{"compound": "amorphous In-Ga oxide (In:Ga = 1:2)", "system": "O atom (bonded to 1 In and 2 Ga; 3.05 Å from the defect) at an O vacancy (charge +2; the missing O was bonded to 3 In and 1 Ga; nearest metals In at 2.3 Å, In at 2.3 Å, Ga at 2.5 Å, In at 2.9 Å and Ga at 3.6 Å)", "method": "HSE06 on r2SCAN geometries", "remark": "such values missed their lab check; a learned potential made the glass; includes a lasting rearrangement of the glass", "NQCC C_Q for ¹⁷O [MHz]": 5.67}
{"compound": "cubic Y2O3", "space_group": "Ia-3", "system": "substitutional Bi on the Y site, charge -1, spin 1/2, on the Y site with 6 O at a mean 2.28 Å, about C3 symmetry, nucleus: Bi with 6 O at 2.37 to 2.61 Å, part of the defect and with the most spin", "method": "HSE06", "remark": "this charge is never the stable one", "atomic spin population (Voronoi partitioning) [electrons]": 0.461, "s-projected spin magnetization within the atom's PAW sphere [electrons]": -0.003, "local p-channel spin population (PAW-sphere projection) [electrons]": 0.292, "d-orbital spin population in the atom's PAW sphere [electrons]": 0.003}
{"compound": "Cl-covered Si0.5Ge0.5(100)(2×1) (two Cl per dimer, one on each atom)", "system": "one impact of a neutral 35 eV Ar atom, incidence 0° from the normal, target 0.1 Å from the outermost atom, Cl, straight path 0.10 Å from Cl elevated 2.0 Å above the top and 0.75 Å from Ge at the top, T_slab = 0 K, at the projectile's maximum-force instant", "method": "r2SCAN", "remark": "not checked against measurements; one trajectory, not a mean", "relative potential energy (reference: substrate at rest, projectile far from the surface) [eV]": 18.79}
{"compound": "NH2NH on Rh(111) at an initial Cp coverage of 1.3 nm⁻²", "system": "surface cell area 1.57 nm²", "method": "r2SCAN+rVV10//rev-vdW-DF2", "remark": "the same calculation in rev-vdW-DF2 missed its lab check on clean surfaces; the slab's lower magnetic state isn't used; the clean surface's cell may differ in width", "ΔΔE_ads vs. clean surface (positive = weaker binding) [eV]": 0.24}
{"compound": "polar orthorhombic (Pca21) ZrO2 with Al on 12.5% of the cation sites and compensating vacancies on 3.12% of the O sites", "system": "(111) layer, +2% biaxial strain, one quasi-random Zr28Al4O62 structure, lowest polarization-inversion path found with no constraint on the path, 32 formula units", "method": "PBEsol", "remark": "not checked against measurements; the polar phase is strongly distorted", "ΔEsw (switching barrier) [meV per formula unit]": 56.5}
{"compound": "oxygen vacancy (V_O) in amorphous indium gallium zinc oxide with In:Ga:Zn = 4:1:1", "system": "sample #5, 174 atoms", "method": "HSE06 (relaxed in HSE06) + transition-state theory with r2SCAN prefactors", "remark": "a learned potential made the glass; not checked against measurements; a lower path may be missing", "log10 of the Arrhenius prefactor of the diffusivity in cm²/s for charge +2 between 100 and 400 °C": -0.7}
{"compound": "SiO2 on InGaZnO4 (both amorphous)", "system": "Ga atom (bonded to 4 O at 1.82 to 1.90 Å; 3.8 Å from the defect's centre; 2.8 Å into the amorphous InGaZnO4 from the interface) at interstitial O (charge 0; 6.2 Å into the amorphous InGaZnO4 from the interface) in a stack", "method": "HSE06 ΔSCF", "remark": "atoms' shifts narrowly missed their lab check; one small model of the interface; includes a wider rearrangement of the stack; atoms move off their sites", "Ga 2p chemical shift relative to the same atom in the absence of the defect [eV]": -0.01}
{"compound": "HfZrO4", "space_group": "Pc", "system": "substitutional Ga on the Hf site paired with substitutional W on the Hf site, polar orthorhombic phase, Hf and Zr in alternate (001) planes, charge 0, spin 1/2, about C1 symmetry, nucleus: Zr with 7 O at 2.06 to 2.27 Å, 3.39 Å from the atom with the most spin", "method": "r2SCAN on HSE06 geometries", "remark": "hardly checked against measurements for such a metal; the isotropic part lacks core polarization; in a test radical the isotropic part was over 25% off the all-electron value", "axial hyperfine parameter b of ⁹¹Zr (defined by A∥ = a + 2b) [MHz]": -0.67}
{"compound": "wurtzite AlN", "space_group": "P6_3mc", "system": "substitutional Hf on the Al site paired with substitutional Ti on the Al site, charge +1, spin 1/2, about Cs symmetry, nucleus: N with 2 Al at 1.88 Å, 1 Hf at 2.01 Å and 1 Ti at 2.08 Å, 2.08 Å from the atom with the most spin", "method": "HSE06", "local p-channel spin population (PAW-sphere projection) [electrons]": 0.003}
{"compound": "zincite (ZnO)", "system": "substitutional vanadium on the Zn site, overall spin moment 0 μB when the defect charge is +3, 1 μB when it is +2", "method": "HSE06", "ε(3+/2+) − Ev [eV]": 0.68, "Ec − ε(3+/2+) [eV]": 1.86}
{"compound": "the reaction NiCl2* + H* → NiCl* + HCl* on Si-terminated NiSi2(111) precovered with 7.8 H per nm²", "system": "1.15 nm² cell", "method": "optB88-vdW//rev-vdW-DF2", "remark": "the same calculation in rev-vdW-DF2 missed its lab check on clean surfaces' barriers; the layer rearranges into a higher form than its reference, and a lower one may exist", "transition-state destabilization relative to the clean surface, both energies referenced to the gas (positive = less stable) [eV]": 0.69}
{"compound": "TiAlN2", "space_group": "I4_1/amd", "system": "Cd interstitial, atomically ordered alloy", "method": "RPBE on r2SCAN geometries", "remark": "not checked against measurements; a lower, disordered structure isn't counted; it pushes an atom of Ti off its site", "dissolution energy of Cd, referenced to bulk Cd [eV]": 11.69}